Calculated properties

Formula & Space group & Case & Method & Remark & Result \\
\hline
Al$_3$Ni$_2$ & #164 & lanthanum diffusion by exchange with a vacancy, replacing aluminum, with an aluminum-site vacancy as its partner & optB86b-vdW on r2SCAN geometries & the same calculation in r2SCAN missed its lab check & diffusion activation energy at constant vacancy concentration -0.26 eV \\
the reaction Rh(acac)(cod)* → Rh(cyclo[CCH2CH2CHCHCH2CH2CH])(acac)* + H* on Rh(211) precovered with 7.9 O per nm² & - & 1.78 nm² cell, acac: acetylacetonate, cod: 1,5-cyclooctadiene & optB88-vdW//rev-vdW-DF2 & the same calculation in rev-vdW-DF2 missed its lab check on clean surfaces' barriers; the surface itself rearranges & activation energy from the adsorbed reactant 1.09 eV \\
amorphous Ga-Zn oxide (Ga:Zn = 5:1) & - & O atom (bonded to 3 Ga; 2.95 Å from the defect) at an O vacancy with one H 3.9 Å away (charge +1; as H on metal; the missing O was bonded to 3 Ga; the metals nearest to the vacant site are Ga at 1.8 Å, Ga at 2.1 Å, Ga at 2.4 Å, Ga at 2.9 Å and Ga at 3.2 Å) & HSE06 on r2SCAN geometries & such values missed their lab check; a learned potential made the glass & electric quadrupole coupling constant C_Q of the O-17 nucleus 5.67 MHz \\
clean Ir(111) surface & - & band of the Ir-H stretch of IrH bonded to 9 Ir (one mode per cell) at the reacting site before the step Et* + H* → C2H6 (earlier: C2H6 dissociates at a bond to H), in-plane cell area of 1.0 nm² & r2SCAN+rVV10 & not checked against measurements & infrared intensity per cell for polarization perpendicular to the surface 0.9 km/mol \\
4H-SiC & - & defect pair of nitrogen substituting for carbon and a silicon vacancy, at the h site of C and the k site of Si, spin moment 2 μB in charge state -1 and 1 μB in charge state -2 & DD-r2SCAN & from an extrapolated curve; such barriers missed their lab check, and real ones can be far lower & classical barrier to electron trapping by the defect in charge state -1, from configuration-coordinate curves 0.41 eV \\
α-quartz SiO$_2$ & - & defect pair of magnesium substituting for silicon and a potassium interstitial, energetically preferred configuration in each charge state & HSE & the supercell may bias an open shell's anisotropy; depends on the cell's size; not checked against measurements & thermodynamic transition level ε(0/-1) relative to the valence band maximum at a hydrostatic volumetric strain of -1.5% 2.203 eV; thermodynamic transition level ε(0/-1) relative to the valence band maximum at a hydrostatic volumetric strain of +1.5% 2.153 eV; ε(0/-1) − E$_{VBM}$ at -2% biaxial (001) strain 2.225 eV; thermodynamic transition level (0/-1) relative to the valence band maximum, uniaxial stress along [100] giving -1% strain, energetically preferred orientation 2.180 eV; thermodynamic transition level (0/-1) relative to the valence band maximum, uniaxial stress along [100] giving +1% strain, energetically preferred orientation 2.166 eV \\
gaseous AsHPh & - & name: hydrido(phenyl)arsenic & G0W0@ωB97X-D3(BJ)//ωB97X-D3(BJ) & not checked against measurements & binding energy of occupied level 7 counted down from the HOMO, degenerate levels counted once 12.4 eV; binding energy of occupied level 8 counted down from the HOMO, degenerate levels counted once 12.8 eV; binding energy of occupied level 9 counted down from the HOMO, degenerate levels counted once 13.7 eV; binding energy of occupied level 10 counted down from the HOMO, degenerate levels counted once 14.7 eV; binding energy of occupied level 11 counted down from the HOMO, degenerate levels counted once 15.4 eV; binding energy of occupied level 12 counted down from the HOMO, degenerate levels counted once 17.0 eV \\
MgZnSe2 & P-4m2 & Zr on Zn's site, an ordered alloy & HSE & - & ZPL for capture of a valence-band hole (initial charge state +1) 1.55 eV; E$_{rel}$ (h⁺ capture at q = +1) 0.39 eV; mean phonon energy E$_{ph}$ for capture of a hole by the +1 charge state 29 meV; lower bound on the Huang–Rhys factor S for hole capture in charge state +1 13.4; crossing-point barrier for nonradiative multiphonon hole capture by the center in charge state +1 0.87 eV; luminescence peak if a centre of charge +1 captures a hole radiatively 1.16 eV \\
dimerized Ge(100)-(2×1) slab with one Ge–SH and one Ge–H bond per dimer (all Ge–SH on the same side of the row) & - & band of the Ge-S stretch of S bonded to Ge and Mo (one mode per cell) at the reacting site after the step S-H* + MoO2Cl2 → S-MoO2Cl* + HCl, in-plane cell area of 1.3 nm² & r2SCAN+rVV10 & not checked against measurements; the product may have lower forms & infrared intensity per cell for polarization perpendicular to the surface 3.6 km/mol \\
monoclinic ZrO2 & P21/c & Cl on O's site, on the O site with 3 Zr neighbours at a mean 2.09 Å, net spin 0 μB at charge +1 and 1 μB at charge 0 & r²SCAN & from an extrapolated curve; such values missed their lab check & energy released on relaxing charge state 0 from the equilibrium geometry of charge state +1 to its own 0.52 eV; dimensionless Huang–Rhys coupling constant S for the defect relaxing in charge state 0 from its charge +1 geometry 12 \\
W2C & P-31m & Cr migration by the vacancy mechanism, on W's site, paired with a vacancy of W & optB86b-vdW on r2SCAN geometries & the same calculation in r2SCAN missed its lab check & diffusion activation energy at constant vacancy concentration 2.28 eV \\
Ga-doped ZnSe (F-43m, 3.4×10²⁰ cm⁻³, 1.56% of Zn sites substituted) & - & neutral dopants in a periodic supercell, undoped r2SCAN lattice parameters & r²SCAN & the same calculation in HSE06 missed its lab check & optical effective mass change with SOC relative to the value without SOC (undoped host, rigid bands, equal electron count) 0.0 % \\
short-circuited Mo(110)/Hf$_{0.5}$Zr$_{0.5}$O$_2$(001)/Mo(110) capacitor with a polar Pca2_1 film & - & 8 cation planes thick, ordered alloy, bcc Mo strained to fit the film, abrupt single-domain model, polarization counted from cubic fluorite, polarized from bottom to top, with one added H atom in the bottom electrode, one per 79 Å², neutral cell & r2SCAN+rVV10 & not checked against measurements & added-H formation energy with H$_2$ at 0 K as reference, no corrections 0.06 eV; ΔN$_e$ (Bader, defect to bottom electrode's own atoms) -0.45; defect-induced Bader electron gain of the top electrode's own atoms 0.00; Bader charge of the added H -0.47 e; depth of the added H past the electrode's first metal plane 0.95 Å \\
Ta5N6 & P63/mcm & interstitial C, most stable site, C takes a site of N and pushes that atom out, C next to 1 N, host N displaced off the lattice sites, C taken from CH4 with release of H2 & r²SCAN & not checked against measurements; the real crystal is probably full of vacancies, unlike this ideal one & E$_{sol}$ (no ZPE) 5.14 eV; heat of solution with zero-point correction 4.61 eV \\
molecule of O$_2$ occupying an interstice in an amorphous oxide of Ga and Zn in the atomic ratio 1:1 & - & sites beside voids, averaged & DD-PBE0 + transition-state theory with r2SCAN prefactors & a learned potential made the glass; not checked against measurements; it may sooner change its charge at most sites; a lower hop is often missed; one hop doesn't show how mobile it is & log10 of the lowest-barrier hop rate per second for O$_2$ migration, charge 0, at 100 °C -5.1; log10 of the lowest-barrier hop rate per second for O$_2$ migration, charge 0, at 250 °C -0.2; log10 of the lowest-barrier hop rate per second for O$_2$ migration, charge 0, at 400 °C 2.6 \\
AlTi & #123 & chlorine diffusing interstitially, HCl/H$_2$ atmosphere with 1 bar of each gas, along the fastest direction [001], extrapolated from the dilute regime assuming no compound forms & RPBE + harmonic transition-state theory on rescaled r2SCAN geometries and vibrations & not checked against measurements; run without spin, though r2SCAN would give the crystal moments & base-10 logarithm of the permeability in atoms per meter per second at 100 °C -46.8; base-10 logarithm of the permeability in atoms per meter per second at 400 °C -18.1; base-10 logarithm of the permeability in atoms per meter per second at 800 °C -4.6 \\
normal spinel Al$_2$MgO$_4$ & - & sulfur substituting for oxygen & r²SCAN & - & distance between S and its nearest neighbor O in the +4 charge state 1.66 angstrom; off-center displacement of S (charge state +4) 1.67 angstrom; distance between S and its nearest neighbor O in the +2 charge state 1.78 angstrom; off-center displacement of S (charge state +2) 0.62 angstrom; distance between S and its nearest neighbor Al in the +1 charge state 2.29 angstrom; off-center displacement of S (charge state +1) 0.47 angstrom \\
m-HfO$_2$ & - & defect pair of tin substituting for hafnium and tungsten substituting for hafnium, energetically preferred configuration in each charge state & r²SCAN & not checked against measurements & ΔV$_{rel}$ (q = +2, E$_F$ = E$_V$) -3.7 Å^3; relaxation volume in charge state +2 with the Fermi level at the conduction band minimum -1.9 Å^3; ∂E^f/∂ε$_{biax}$, (001) plane, tensile ε > 0, q = +2, E$_F$ = VBM 185 meV/%; linear coefficient of E$_f$(ε) for uniaxial stress in the [100] direction, ε > 0 in tension, charge state +2, ε$_F$ at the VBM 101 meV/% \\
rutile SnO2 & P42/mnm & Sc on Sn's site, charge 0, spin 1/2, about Cs symmetry, nucleus: Sn with 6 O at 2.00 to 2.16 Å, 2.16 Å from the atom with the most spin & r2SCAN on HSE06 geometries & - & atomic spin population (Voronoi partitioning) -0.007 electrons \\
monoclinic P21/c ZrO$_2$ co-doped with Y (6.25%) and V (6.25%) on the cation sublattice & - & unstressed, disorder represented by a single Zr$_{28}$Y$_2$V$_2$O$_{64}$ quasirandom cell & GGA-PBEsol & not checked against measurements & ε$_∞$ (mean) 5.48 \\
substitutional N at the C site near the interface between SiO$_2$ and the polar faces of 4H-SiC & - & SiC side of interface 1 between Si-face 4H-SiC(0001) and SiO$_2$, depth 1.5 Å, site with bonds to 4 Si & TASK & one site in one model; the same calculation in HSE06 missed its lab check & defect level (+1/0) above E$_V$ of 4H-SiC 2.86 eV \\
Cu & Fm-3m & ordered alloy with S on 1 of 16 Cu sites, neutral Cu15S cell of symmetry Im-3m, in tension along [110], other stresses relaxed & r²SCAN & - & dilatation at 1% applied strain in tension 0.3 %; dilatation at 2.5% applied strain in tension 0.6 %; dilatation at 5% applied strain in tension 1.1 %; dilatation at 6.2% applied strain in tension 1.2 %; dilatation at 7.5% applied strain in tension 1.3 %; dilatation at 8.8% applied strain in tension 1.4 % \\
wurtzite GaN & P63mc & Mn on Ga's site next to interstitial N, charge -1, Cs symmetry, local vibrational mode: the highest of 3, mainly a stretch of N-N & r²SCAN & - & harmonic frequency ω 1113 cm⁻¹; harmonic vibrational frequency with the defect's ¹⁴N replaced by ¹⁵N 1095 cm⁻¹; ω$_{harm}$ (¹⁴N → ¹⁵N at an N 1.43 Å from the defect N) 1095 cm⁻¹ \\
clean W(100) surface & - & one impact of a neutral 25 eV He atom, 0° off-normal, 0 K slab, initial line of flight 1.45 and 1.70 Å from two W atoms of the top layer, depth z positive into the slab from the outermost host atom & r2SCAN molecular dynamics & one trajectory, not a mean & E$_k$(projectile) at t = 0.4 fs 24.94 eV; E$_k$(projectile) at t = 2.3 fs 24.77 eV; E$_k$(projectile) at t = 4.1 fs 24.36 eV; E$_k$(projectile) at t = 6 fs 23.37 eV; E$_k$(projectile) at t = 8 fs 20.74 eV; E$_k$(projectile) at t = 10.1 fs 17.64 eV \\
α-PdCl2(110) & - & reaction Pd* + 2 Cl* + HBr(g) → Pd vacancy + PdClBr(g) + HCl(g) at a top Pd atom (originally bonded to 4 Cl), 1.55 nm² cell & HSE06-D3(BJ)//r2SCAN+rVV10 & r2SCAN+rVV10 missed its lab check on which materials etch; another spin state is close in energy & overall reaction energy per removed atom 5.31 eV \\
ZnO & - & defect pair of lithium substituting for zinc and lithium substituting for zinc, charge -1, spin 1/2, about C1 symmetry, nucleus: O with 4 Zn at 1.95 to 1.99 Å, 3.06 Å from the atom with the most spin & HSE & - & p contribution to the site's PAW-sphere spin magnetisation 0.020 electrons \\
hexagonal La2O3 & P-3m1 & Sb on La's site, net spin 1 μB at charge -1 and 0 μB at charge -2, in a metastable form at charge -1 & HISS & one charge is never the lowest (negative U); such values missed their lab check & emission bandwidth at 0 K for electron capture by a center of charge -1 0.46 eV \\
O vacancy close to the GaN(1$\bar{1}$00)/SiO$_2$ interface & - & 0.7 Å into the amorphous SiO2 from interface 1, total charge +2, reaction: H in the O vacancy + H on a nearby anion → the vacancy + H2 & HISS & one path at one site in one model; the H2 is bound to the site; not checked against measurements & forward reaction barrier 0.53 eV; activation energy for the reverse reaction, E$_a$,r 0.68 eV; ΔE$_{rxn}$ -0.15 eV \\
Ag_Ta in a-Ni$_{50}$Ta$_{50}$ & - & site average & PBEsol on r2SCAN geometries & not checked against measurements; a learned potential made the glass; only 2 sites gave a value & substitutional formation energy referenced to bulk Ag and bulk Ta 0.73 eV \\
Si(100)-(2×1):H with one H per dimer atom & - & etch step (*Si)2(*SiH)Si• + CH3Cl(g) → (*Si)2(*SiH)SiCl + CH3(g) (the dangling bond taking Cl from CH3Cl), simulation cell of 1.18 nm² & transition-state theory on rev-vdW-DF2//r2SCAN+rVV10 & r2SCAN+rVV10 missed its lab check on barriers; semilocal DFT tends to lower or remove radicals' barriers & common logarithm of the rate in s⁻¹ per empty site for crossing the barrier from the gas at 1 Torr and 25 °C 3.5; common logarithm of the rate in s⁻¹ per empty site for crossing the barrier from the gas at 1 Torr and 250 °C 3.6; common logarithm of the rate in s⁻¹ per empty site for crossing the barrier from the gas at 1 Torr and 600 °C 3.9; log10 of the rate constant in s⁻¹ for reaction from the adsorbed state at 25 °C 9.1; log10 of the rate constant in s⁻¹ for reaction from the adsorbed state at 250 °C 10.6; log10 of the rate constant in s⁻¹ for reaction from the adsorbed state at 600 °C 11.4 \\
Al$_2$O$_3$ & - & Al recoil, structure: corundum, PKA coordination: 6 O, cell: 190 atoms, temperature: 0 K, recoil angle to [000$\bar{1}$]: ~3°, angle from head-on to a bonded neighbor: 61°, impact parameter: 0.2 Å (Al atom 3.8 Å ahead), recoil energy: 15.7 eV, one trajectory & r2SCAN molecular dynamics & - & time at which the potential energy reaches its maximum 30.4 fs; PKA displacement magnitude Δr at maximum E$_{pot}$ 2.33 angstrom; shortest Al-Al interatomic distance in the supercell during the trajectory 1.89 angstrom; shortest Al-O interatomic distance in the supercell during the trajectory 1.60 angstrom; shortest O-O interatomic distance in the supercell during the trajectory 2.32 angstrom \\
ordered AlSb$_{0.75}$As$_{0.25}$ & #215 & lead substituting for aluminum, ordered structure, atoms exchanged with the bulk elements & r2SCAN+rVV10 with HSE06 band edges & not checked against measurements & ΔH$_f$ (E$_F$ = E$_{VBM}$ + E$_g$/2) 1.31 eV; preferred defect charge q with the electron chemical potential at mid-gap 1 e \\